When Sc₄AgZn₃ (space group R3̄m, #166) is calculated with DFT-r2SCAN, the net magnetic moment μ is 0.0 μB per atom.
When Au₂BiSb₃ (space group R3̄, #148) is calculated with DFT-r2SCAN, the net magnetic moment μ is 0.0 μB per atom.